Simulation summary

[RPBE//rev-vdW-DF2] SiHCl3* dissociation to SiHCl2* + Cl* over Si-precovered, Si-terminated TaSi2(10-12) (11.8 adatoms/nm²), cell cross-section 1.53 nm^2 (remark: the clean surface's value is doubtful): transition-state destabilization relative to the clean surface, both energies referenced to the gas (positive = less stable) = 0.42 eV
[RPBE//rev-vdW-DF2] reaction Mo(PhMe)2* → Mo(cyclo[C(CH2)CHCHCHCHCH])(PhMe)* + H* on Mo(110) precovered with 1.1 PhMe per nm², cell cross-section 1.75 nm^2 (remark: the barrier may be far too high, as the path may not begin at the reactant's lowest pose): transition-state destabilization relative to the clean surface, both energies referenced to the gas (positive = less stable) = 0.52 eV
[rev-vdW-DF2] the reaction Ti(CH3)Cl3* → Ti(CH2)Cl3* + H* on Si-terminated C54-TiSi2(111) precovered with 17.6 H per nm², 1.36 nm² cell (remark: this method missed its lab check on clean surfaces' barriers; the layer has a lower arrangement that the search missed; the surface itself rearranges; the layer rearranges into a higher form than its reference, and a lower one may exist; the search may have missed a lower arrangement of the layer; may include a further rebuilding of the surface; the clean surface was searched harder than the layer): transition-state destabilization relative to the clean surface, both energies referenced to the gas (positive = less stable) = 0.87 eV
[optB88-vdW//rev-vdW-DF2] the reaction Ir(CH2CHCH2)3* → Ir(CH2CHCH2)2* + CH2CHCH2* on Ir(111) precovered with 7.4 O per nm², 1.61 nm² cell (remark: the same calculation in rev-vdW-DF2 missed its lab check on clean surfaces' barriers; it binds differently on the clean surface; the clean surface's value is doubtful): transition-state destabilization relative to the clean surface, both energies referenced to the gas (positive = less stable) = 0.06 eV
[r²SCAN+rVV10//rev-vdW-DF2] the reaction Cu(dmap)2* + H* → Cu(dmap)* + Hdmap* on Al-terminated θ-CuAl2(001) precovered with 16.4 H per nm², 1.83 nm² cell, Hdmap: 1-dimethylamino-2-propanol, dmap: 1-dimethylamino-2-propoxide (remark: the same calculation in rev-vdW-DF2 missed its lab check on clean surfaces' barriers; the barrier may be far too high, as the path may not begin at the reactant's lowest pose; the surface itself rearranges; the layer rearranges into a higher form than its reference, and a lower one may exist; may include a further rebuilding of the surface; the clean surface was searched harder than the layer; the clean surface's cell may differ in width; the clean surface's value is doubtful): transition-state destabilization relative to the clean surface, both energies referenced to the gas (positive = less stable) = 2.75 eV
[rev-vdW-DF2] bond scission SiH3Cl* → SiH3* + Cl* on Ru/Si-terminated CsCl-structure RuSi(110) bearing 16.5 Ru per nm², cell cross-section 0.97 nm^2 (remark: this method missed its lab check on clean surfaces' barriers; the surface itself rearranges; the program warned about an electronic state; only an estimate, as no saddle converged; a reactant or product has no intact minimum; it binds differently on the clean surface): transition-state destabilization relative to the clean surface, both energies referenced to the gas (positive = less stable) = 0.68 eV
[optB88-vdW//rev-vdW-DF2] elementary step N2O* ⟶ N2* + O* on a Ru(0001) surface precovered with 2,4-dimethylpentadienyl (C7H11) at 1.3 nm⁻², 1.59 nm² cell, dmpd: 2,4-dimethylpentadienyl (remark: the same calculation in rev-vdW-DF2 missed its lab check on clean surfaces' barriers; the clean surface's value is doubtful; the clean surface's cell may differ in width): transition-state destabilization relative to the clean surface, both energies referenced to the gas (positive = less stable) = -0.26 eV
[r²SCAN+rVV10//rev-vdW-DF2] reaction H2* + Cl* → HCl* + H* on Si-terminated tetragonal MoSi2(112) precovered with 8.1 Cl per nm², cell cross-section 1.24 nm^2 (remark: the same calculation in rev-vdW-DF2 missed its lab check on clean surfaces' barriers; the layer has a lower arrangement that the search missed; the surface itself rearranges; the layer rearranges into a lower form than its reference; may include a further rebuilding of the surface): transition-state destabilization relative to the clean surface, both energies referenced to the gas (positive = less stable) = 1.33 eV
[rev-vdW-DF2] CH3CH2OH* → CH2CH2OH* + H* on EtCp-precovered Rh(111) (1.9 EtCp/nm²), cell cross-section 1.57 nm^2 (remark: this method missed its lab check on clean surfaces' barriers; it binds differently on the clean surface; the clean surface's cell may differ in width): transition-state destabilization relative to the clean surface, both energies referenced to the gas (positive = less stable) = 0.29 eV
[optB88-vdW//rev-vdW-DF2] reaction Ta((CH3)3CN)(N(CH3)2)* → Ta(N(CH3)2)* + (CH3)3CN* on Al-terminated Al3Ta(110) precovered with 17.2 Al per nm², cell cross-section 1.4 nm^2 (remark: the same calculation in rev-vdW-DF2 missed its lab check on clean surfaces' barriers; the barrier may be too high, as the path starts above the reactants' lowest state; the saddle has no imaginary mode on a rigid slab; the surface itself rearranges; a lower path, on which other bonds change too, may exist): transition-state destabilization relative to the clean surface, both energies referenced to the gas (positive = less stable) = -0.39 eV
[r²SCAN+rVV10//rev-vdW-DF2] reaction SiH2Cl2* → SiH2Cl* + Cl* on Si-terminated NbSi2(10-12) precovered with 7.8 CH3O per nm², cell cross-section 1.53 nm^2 (remark: the same calculation in rev-vdW-DF2 missed its lab check on clean surfaces' barriers; the surface itself rearranges; the layer rearranges into a higher form than its reference, and a lower one may exist; only an estimate, as no saddle converged; it binds differently on the clean surface; further bonds break past the saddle): transition-state destabilization relative to the clean surface, both energies referenced to the gas (positive = less stable) = 2.10 eV
[r²SCAN+rVV10//rev-vdW-DF2] reaction Rh(Cp)* → Rh(cyclo[CCHCHCHCH])* + H* on Si-terminated MnP-type RhSi(011) (axes b < a < c) precovered with 15.2 Si per nm², cell cross-section 1.58 nm^2 (remark: the same calculation in rev-vdW-DF2 missed its lab check on clean surfaces' barriers; the surface itself rearranges; it binds differently on the clean surface): transition-state destabilization relative to the clean surface, both energies referenced to the gas (positive = less stable) = -0.59 eV
[r²SCAN+rVV10//rev-vdW-DF2] reaction NiCp(NO)* → Ni(Cp)* + NO* on Si-terminated NiSi2(111) precovered with 5.2 CH3 per nm², cell cross-section 1.15 nm^2 (remark: the same calculation in rev-vdW-DF2 missed its lab check on clean surfaces' barriers; it binds differently on the clean surface): transition-state destabilization relative to the clean surface, both energies referenced to the gas (positive = less stable) = 0.64 eV
[r²SCAN+rVV10//rev-vdW-DF2] the reaction NiCp(NO)* → Ni(cyclo[CCHCHCHCH])(NO)* + H* on Ni/Si-terminated NiSi(111) precovered with 7.8 Ni per nm², 1.16 nm² cell (remark: the same calculation in rev-vdW-DF2 missed its lab check on clean surfaces' barriers; it binds differently on the clean surface): transition-state destabilization relative to the clean surface, both energies referenced to the gas (positive = less stable) = -1.48 eV
[rev-vdW-DF2] reaction Ti(N(CH3)2)2Cl2* → Ti(N(CH3)2)Cl2* + N(CH3)2* on Al-terminated Al3Ti(110) precovered with 5.0 C2H5 per nm², cell cross-section 1.4 nm^2 (remark: this method missed its lab check on clean surfaces' barriers; the barrier may be too high, as the path starts above the reactants' lowest state; the saddle has no imaginary mode on a rigid slab; the program warned about an electronic state; the layer rearranges into a higher form than its reference, and a lower one may exist; it binds differently on the clean surface): transition-state destabilization relative to the clean surface, both energies referenced to the gas (positive = less stable) = 3.39 eV
[optB88-vdW//rev-vdW-DF2] the reaction Co(iPr-dad)2* → Co(iPr-dad)* + iPr-dad* on Si-terminated CoSi2(111) precovered with 5.4 Cl per nm², 1.49 nm² cell, iPr-dad: 1,4-diisopropyl-1,4-diazabutadiene (remark: the same calculation in rev-vdW-DF2 missed its lab check on clean surfaces' barriers; DFT didn't follow the whole path; it binds differently on the clean surface): transition-state destabilization relative to the clean surface, both energies referenced to the gas (positive = less stable) = 0.47 eV